Task: estimate the DFT-PBEsol result for neutral interstitial hydrogen in tetragonal Co<sub>9</sub>B<sub>2</sub>Ge<sub>4</sub> (No. 121) (30-atom cell, from the pure elements).
Answer: formation energy E<sub>f</sub> -0.02 eV